DFT results

Task: estimate the r²SCAN result for the (213̄0) face of Ni3Sn-type Mn₃Sn.
Answer: E_surf 1.21 J/m²